1. bare Mo(110) following fluorine adsorption, 10.7 × 10¹⁴ cm⁻² F added, periodic surface cell, 0.84 nm² in area: RPBE//r2SCAN+rVV10 (remark: r2SCAN+rVV10 missed its lab check on level shifts) work function 5.62 eV, Δφ vs. the unmodified surface 1.24 eV
2. a-Si3N4 with 4.3 F/nm² and 4.3 NH/nm², reaction aniline → NHPh* + H* (by N-H scission, opening one of the surface's Si-N bonds), 1.16 nm² of surface per supercell: HSE06-D3(BJ)//r2SCAN+rVV10 (remark: r2SCAN+rVV10 missed its lab check on barriers; its edge-sharing tetrahedra may be unusually reactive; one patch of a glass that a learned potential made; the slab has a lower form) activation barrier relative to the adsorbed state 1.16 eV, ΔE‡ relative to the separated reactants 0.15 eV
3. an isolated pair of neutral Os atoms, lowest electronic state found, head-on collision, by centre-of-mass energy: scalar-relativistic Hartree-Fock (remark: not checked against measurements; lacks spin-orbit coupling, which matters here) distance of closest approach at 3 eV 1.989 angstrom, distance of closest approach at 10 eV 1.701 angstrom, distance of closest approach at 30 eV 1.459 angstrom, distance of closest approach at 100 eV 1.217 angstrom
4. θ-TaN(0001), with a full layer of NH in the places of the next N, surface Ta atom (bonded to 6 N; 4.1 Å below the surface's top heavy atom; one of 12 alike): r2SCAN ΔSCF on r2SCAN+rVV10 geometries (remark: its lab check passed, but had no case like this; an idealized termination; the slab is probably too thin, so it may be 0.4 eV off) Ta 4f7/2 binding energy shift relative to the substrate peak -0.55 eV, Ta 4f7/2 core-level shift excluding final-state screening, relative to the same line of the substrate -0.43 eV, final-state relaxation term in BE(Ta 4f7/2) − BE(substrate Ta 4f7/2) -0.12 eV
5. amorphous oxide with a metal composition of In:Ga:Zn = 1:1:4, metal with a share of the trapped electrons at an O vacancy (charge 0): HSE06 on r2SCAN geometries (remark: such values missed their lab check; a learned potential made the glass; some sites include a lasting rearrangement of the glass) mean absolute ⁷¹Ga NQCC (C_Q) across 8 sites where that atom is Ga 18.8 MHz, lower end of the range of unsigned ⁷¹Ga quadrupole couplings C_Q at 8 such gallium sites 9.9 MHz, ⁷¹Ga QCC magnitude (C_Q), max. of 8 sites where the metal is Ga 34.8 MHz, ⁷¹Ga NMR C_Q magnitude spread (1σ, 8 sites where that atom is Ga) 8.3 MHz
6. cubic In2O3, Ga_In-O_i complex, charge +2, on the In site with 6 O at 2.13 to 2.23 Å, atom: O with 2 O at 1.45 to 1.46 Å and 1 Ga at 1.94 Å, part of the defect: r²SCAN ground-state q_Bader(O) -0.21 e, Δq_Bader(O) relative to the pristine bulk 1.08 e
7. clean AlN(10-10), surface Al atom (bonded to 3 N, and to O of the adsorbate; level with the adsorbate-free surface's top heavy atom; one of 2 alike) beside reacted HCOOH (split into CHO2 (on Al) and H (on N)), coverage = 1.08/nm2: r2SCAN on r2SCAN+rVV10 geometries (remark: other products may be lower) ground-state partial charge on Al from Bader analysis 2.42 e, QTAIM charge of Al in the presence of the core hole, including the hole's charge 2.74 e, spread of initial-state Al 2p3/2 binding-energy shifts over like sites (maximum minus minimum) 0.11 eV
8. gaseous GeMeF2, name: difluoro(methyl)germanium: binary-encounter-Bethe (BEB) theory on Hartree-Fock orbitals with an ωB97M-V threshold (remark: not checked against measurements) k_iz (Maxwellian, T_e = 2 eV) 1.1e-16 m³/s, k_iz (Maxwellian, T_e = 3 eV) 8.7e-16 m³/s, k_iz (Maxwellian, T_e = 5 eV) 6.3e-15 m³/s, k_iz (Maxwellian, T_e = 10 eV) 3.9e-14 m³/s
9. one Li atom on free-standing pristine graphene, at 6% biaxial tension: rev-vdW-DF2 on r2SCAN+rVV10 geometries (remark: the same calculation in r2SCAN+rVV10 missed its lab check) depth of the deepest binding site below the free-atom energy (positive if bound) 1.83 eV, relative energy of the permeation transition state (reference: isolated atom) 3.21 eV
10. non-crystalline Al2O3 with 7.2 surface OH groups per square nanometer, reaction O-H* + MoCl5 → O-MoCl4* + HCl at a full inhibitor layer of butylsilane (bound by SiH3(nBu) + H* → SiC4H11* + H2; 2.7 per nm²), 1.11 nm² of surface per supercell: optB88-vdW//r2SCAN+rVV10 (remark: not checked against measurements; an unconfirmed saddle; one patch of a glass that a learned potential made; the slab has a lower form) ΔE‡ relative to the separated reactants 0.05 eV, activation barrier relative to the adsorbed state 1.21 eV, increase in TS energy caused by the inhibitor, relative to the uninhibited surface, each at its best site 1.28 eV
11. H/Pt(111) penetration TS, the most weakly bound atom of an adsorbed layer of 14.8 H atoms/nm² (7 per cell), with the others left on the surface, between its most stable site up to 2.15 Å deep and that 2.15 to 4.3 Å deep: rev-vdW-DF2 max. host atom displacement (combined effect of all H in the cell) 0.17 angstrom, energy cost of the host-lattice distortion caused by all H atoms in the cell together 0.45 eV
12. gamma-Ni2Zn11: RPBE//rev-vdW-DF2 (remark: not checked against measurements) enthalpy of formation at 298 K (harmonic approximation) -0.139 eV per atom
13. freestanding ZrO2 membrane with (010) faces and 6 cation layers, derived from the polar oIII polymorph (Pca2_1), polarization axis c, -3% applied biaxial strain, adsorbate-free: r2SCAN+rVV10 (remark: not checked against measurements) relative polar displacement (film center/bulk, along P_bulk) 76 %, magnitude of the cation off-centring relative to the anions, parallel to the surface, at the centre of the film 0.281 angstrom, out-of-plane cation–anion polar displacement magnitude δ_⊥ at the film center 0.004 angstrom
14. interstitial O in amorphous InGaZnO4, at a site where it rests at charge 0 as a peroxide ion, with O bonded to Zn at 1.94 Å, In at 2.19 Å, and O bonded to In at 2.16 Å, In at 2.20 Å, In at 2.30 Å: r²SCAN (remark: a learned potential made the glass; not checked against measurements, and a related check on crystals missed; a single hole may be bound too weakly; one site in one model) correlation energy U -0.25 eV
15. GaN (wurtzite), Sc content 33.3% of cation sites, 0 GPa, Ga32Sc16N48 quasirandom supercell, single configuration: r²SCAN (remark: not checked against measurements) ε_⊥^S (static, E ⊥ c) 10.71, static relative permittivity ε_r along c at constant strain 13.19
16. Na adatom on freestanding pristine 1H-MoS2 monolayer, biaxially stretched by 6%, at the energy maximum along the penetration reaction coordinate: r2SCAN+rVV10 distortion energy of the sheet 4.08 eV
17. wurtzite GaN [P63mc, no. 186], point defect Nb_Ga, μ_tot(q = +2) = 0 μB, μ_tot(q = +1) = 1 μB: r²SCAN configuration-coordinate difference ΔQ between the q = +2 and q = +1 equilibrium geometries 1.39 amu^½ Å, largest shift in atomic position between the relaxed +2 and +1 charge states 0.10 angstrom
18. vacancy of N in free-standing monolayer ZrNCl (β): HSE06 (remark: such values missed their lab check) ε(+1/+2) − E_v 0.79 eV, E_c − ε(+1/+2) 2.10 eV, CTL (+2/+1) w.r.t. vacuum -6.63 eV
19. SiI_ads → I_ads + Si_ads on tetragonal-phase WSi2(112), Si-terminated: RPBE//rev-vdW-DF2 activation energy from the adsorbed reactant 0.10 eV
20. non-crystalline SiO2 with 4.1 surface OH groups per square nanometer, reaction O-[C4H12NSi]* + HfCp(OMe)3 → O-Hf(C5H5)(OMe)2* + [C4H12NSi]OMe (HfCp(OMe)3 = (cyclopentadienyl)trimethoxohafnium) at a full inhibitor layer of bis(dimethylamino)dimethylsilane (bound by SiMe2(NMe2)2 + H* → SiC4H12N* + C2H7N; 2.1 per nm²), less one molecule per cell,, 1.45 nm² periodic slab, gas held at 10 Pa: transition-state theory on r2SCAN+rVV10 (remark: not checked against measurements; from a constrained structure, not a true saddle; one patch of a glass that a learned potential made; the reference layer relaxed to a lower form; the slab has a lower form; with estimated vibrations) log10 of the pre-exponential factor for the reaction from the adsorbed state in s⁻¹ at 250 °C 9.1, log10 of the rate constant from the adsorbed state in s⁻¹ at 250 °C -5.0
21. Sr2Bi3 [Pnna, no. 52], structure relaxed with r2SCAN, axes chosen so that a > b > c: HSE06 + Boltzmann transport with a constant mean free path (remark: the same calculation in r2SCAN missed its lab check; without dispersion, so weakly bound layers or chains may lie too far apart; so anisotropic that a polycrystal's value can lie far from the mean) apparent Hall density at T = 295 K based on the magnitude of the average R_H 0.929 ×10²² cm⁻³, μ_H(295 K) per nm of mean free path 1.60 cm²/Vs
22. the reaction cyclo[C(CH3)(SiI3)CHCHCHCH]* → (MeCp)* + SiI3* on Si-terminated PtSi(011) (axes b < a < c): harmonic transition-state theory on RPBE//rev-vdW-DF2 log₁₀ of the forward rate constant k_f (s⁻¹) at 200 °C 5.5, log₁₀ of the forward rate constant k_f (s⁻¹) at 300 °C 7.1, log₁₀ of the forward rate constant k_f (s⁻¹) at 400 °C 8.2, log10 of the reactive sticking coefficient at 300 °C -10.2
23. amorphous-phase Nb2O5, one He atom, at one supercell's bottleneck, ringed by 6 Nb and 6 O atoms and centred 1.99 Å from the nearest atom of the empty host, with a closest He–O contact of 2.20 Å: r2SCAN on r2SCAN+rVV10 geometries (remark: not checked against measurements; a learned potential made the glass) activation energy for permeation, from the gas phase to the top of the easiest path through the glass 0.63 eV, bottleneck energy of the easiest diffusion path through the glass, relative to the most stable site 0.58 eV
24. NiAl [Pm-3m, no. 221], randomly distributed Ni vacancies, concentration 6% on the nickel sublattice, 2.8 per 100 sites overall: r2SCAN on PBEsol geometries electronic density of states at the Fermi energy, N(E_F) 0.38 states/(eV atom)
25. Cu at the (20-21)[1-210] symmetric tilt grain boundary in hcp Ru, Ru-site substitution, solute areal density 1.39 nm⁻²: PBEsol + Landauer transport (remark: the same calculation in r2SCAN missed its lab check on pure metals' clean boundaries; may not be converged) RA_doped − RA_clean 0.068 fΩ m², AR 0.540 fΩ m², average reflection probability R 44.6 %, specific Landauer conductance (per unit area) 0.8272 ×10¹⁵ S/m²
26. Al-terminated RuAl(100) with an adlayer of N(CH3)2, slab area 1.07 × 10⁻¹⁴ cm² per cell: RPBE//rev-vdW-DF2 (remark: not checked against measurements; a forced packing, past saturation; the program warned about an electronic state) average formation energy ΔE_form per adsorbed species at 7.4 adsorbates/nm², with gaseous CH4, NH3 and H2 as references 3.90 eV
27. B at the Σ3 (112)[1-10] symmetric tilt grain boundary in fcc Rh, interstitial, 2.83 solute atoms per nm²: r²SCAN d_min(B-Rh) 2.09 angstrom, net atomic charge of the B solute from Bader analysis 0.18 e, Δδ_n (normal expansion, relative to clean GB) 0.12 angstrom
28. wz-AlN:Mg,Ge with 25% Mg and 25% Ge as percentages of all cation sites, 0 GPa, Al24Mg12Ge12N48 quasirandom supercell, single configuration: r2SCAN+rVV10 longitudinal bulk acoustic wave velocity along the c axis, open circuit 9.44 km s⁻¹
29. gas-phase dissociation GaH2Me → GaH2 + CH3: CCSD(T)//ωB97X-D3(BJ) (remark: not checked against measurements) BDE at 0 K 3.24 eV
30. first transition state in the aqueous cleavage of the Si-C bond of Si(OH)3-CH2SiH3 (a cluster model of SiC or SiCO) by water, 4 further explicit waters, in pure water, associative path; at this point: Si-O forms and 2 H transfers: B3LYP-D4/C-PCM Si(central)–C(leaving) bond length 1.888 angstrom, imaginary-mode frequency ν_i (magnitude) 711 cm⁻¹, Si-O distance (forming bond) 1.818 angstrom, attack angle relative to the bond to the leaving group 93 °
31. amorphous HfO2 surface carrying 6.7 × 10¹⁴ OH/cm², band of the antisymmetric Hf-O stretch of OH bonded to two Hf (one mode per cell), computational cell 1.2 nm² in area: GGA-PBEsol (remark: one small patch, and a learned potential made the glass) mean bond length ⟨r⟩ of the stretching bonds 2.066 angstrom
32. gas-phase electron–TiO(OH) collision process yielding the Ti(OH)⁺ fragment ion, a neutral O atom and 2 free electrons: PBE0-D3(BJ)//ωB97X-D3(BJ) (remark: not checked against measurements; an electronic state is unsure) E_th (thermochemical, 0 K) 13.11 eV